According to DD-RSH-CAM, as a correction to r²SCAN+rVV10, the (100) surface of TlMgF3 (Pm-3m) has an E_vac − E_VBM (DD-RSH-CAM) of 7.21 eV and a DD-RSH-CAM electron affinity of 0.60 eV.
At the DD-RSH-CAM, as a correction to r²SCAN+rVV10 level, the (001) surface plane of CdCu2SSe3Si (Cm, #8) shows an E_vac − E_VBM (DD-RSH-CAM) of 5.76 eV and a DD-RSH-CAM electron affinity of 3.40 eV.
At the DD-RSH-CAM, as a correction to r²SCAN+rVV10 level, the (312) surface plane of ordered Cd0.2Zn0.8S (I-4, #82) shows an E_vac − E_VBM (DD-RSH-CAM) of 7.17 eV and a DD-RSH-CAM electron affinity of 3.42 eV.
According to DD-RSH-CAM, as a correction to r²SCAN+rVV10, the (1110) surface plane of ordered Cd0.2Zn0.8O (I-4m2, #119) has an E_vac − E_VBM (DD-RSH-CAM) of 7.49 eV and a DD-RSH-CAM electron affinity of 4.52 eV.
According to DD-RSH-CAM, as a correction to r²SCAN+rVV10, the (110) surface of gamma-CuBr (F-43m) has an E_vac − E_VBM (DD-RSH-CAM) of 7.39 eV and a DD-RSH-CAM electron affinity of 3.60 eV.
According to DD-RSH-CAM, as a correction to r²SCAN+rVV10, the (010) surface plane of M-antimony(III) oxyfluoride has an E_vac − E_VBM (DD-RSH-CAM) of 7.47 eV and a DD-RSH-CAM electron affinity of 1.85 eV.
According to DD-RSH-CAM, as a correction to r²SCAN, the (0001) surface plane of corundum (alumina) (remark: about 0.6 eV more on a face of like energy) has an E_vac − E_VBM (DD-RSH-CAM) of 8.65 eV and a DD-RSH-CAM electron affinity of -1.47 eV. In the lab, Al2O3 (amorphous) shows an electron affinity of 3 eV.
At the DD-RSH-CAM, as a correction to r²SCAN+rVV10 level, the (101) surface plane of aragonite-type strontium carbonate (remark: about 0.5 eV more on a face of like energy) shows an E_vac − E_VBM (DD-RSH-CAM) of 8.62 eV and a DD-RSH-CAM electron affinity of -0.77 eV.